Calculated properties

When a surface O atom (bonded to 3 Y, and to Hf of the adsorbate; 0.6 Å below the adsorbate-free surface's top heavy atom; one of 3 alike) beside reacted HfCl4 (split into Cl3Hf (on O and Y) and Cl (on Y)) on bixbyite (Ia-3) Y2O3 with a hydroxylated (111) face carrying bridging OH at an areal density of 3.1 nm⁻² (coverage 0.52 per nm²) is calculated with r2SCAN+rVV10 (remark: other products may be lower), the shortest O–Y bond is 2.29 angstrom, the longest O–Y bond is 2.55 angstrom and the O–Hf(ads) bond length is 2.06 angstrom.